Computed values

monoclinic HfO2 in P21/c, Ba on Hf's site next to Ta on Hf's site, net spin 1 μB at charge 0 and 0 μB at charge -1, in a metastable form at charge -1 | HISS + one-dimensional multiphonon theory with HSE06 coupling (remark: one charge is never the lowest (negative U); the host also self-traps holes; from an extrapolated curve; near or past the s-wave limit, so it only shows fast capture; such values missed their lab check badly, and real capture can be far faster) | direct multiphonon-emission cross section for valence-band hole capture at room temperature, q = -1: 6.8e-15 cm²
diamond cubic Si in No. 227, N–Sn complex (N(Si)–Sn(Si)), overall spin moment 1 μB when the defect charge is 0, 0 μB when it is -1 | r2SCAN + one-dimensional multiphonon theory with HSE06 coupling (remark: such values missed their lab check badly, and real capture can be far faster) | direct multiphonon electron capture cross-section at room temperature, charge state 0: 1.4e-14 cm²
zincblende Si0.5Ge0.5, P–vacancy complex (P(Ge)–Vac(Si)), ordered alloy, total magnetic moment 2 μB for q = -1 and 1 μB for q = -2 | r2SCAN + one-dimensional multiphonon theory with HSE06 coupling (remark: the spin is unsure; such values missed their lab check badly, and real capture can be far faster) | direct multiphonon electron capture cross-section at room temperature, charge state -1: 2.5e-16 cm²
zincblende ZnSe in No. 216, Se-on-Zn antisite defect (Se(Zn)), overall spin moment 1 μB when the defect charge is +1, 0 μB when it is 0 | r2SCAN + one-dimensional multiphonon theory with HSE06 coupling (remark: such values missed their lab check badly, and real capture can be far faster) | direct multiphonon-emission cross section for valence-band hole capture at room temperature, q = 0: 7.5e-15 cm²